Calculated properties

| compound | symmetry | system | functional | remark | result |
|---|---|---|---|---|---|
| monoclinic Cu3Au2 | C2/m | (001) slab, 11.1 Å thick | PW91 | - | density of states within about 0.2 eV of the Fermi level 0.291 states/eV per atom |
| monoclinic ordered Ga0.5Al0.5As | Cm | (010) slab, 10.0 Å thick | DFT (PBE) | - | electron affinity 3.9 eV |
| tetragonal PbCsBrCl2 | P4/mmm | - | DFT (PBEsol) | doubtful: the cell and its end members may not have kept one structure | energy of mixing from CsPbBr3 and CsPbCl3 in the Pm-3m structure 1.753 meV/atom |
| Si3H | - | 2D sheet, F-terminated in place of the outermost H | DFT (PBE) | - | ionization energy 6.6 eV |
| monoclinic SnCu2S3 | Cc | (010) slab, 11.3 Å thick | PET-OMat-S (machine-learned potential) | - | surface energy 0.4 J/m2 |
| Si3Ge5 | Cm | - | r2SCAN meta-GGA | - | volume 23 Å³/atom |
| rhombohedral BiNaS2 | R-3m | - | optB88-vdW | - | volume 25 Å³/atom |
| Sn8Te3SSe4 | - | 2D sheet | DFT (PBE) | - | ionization energy 3.9 eV |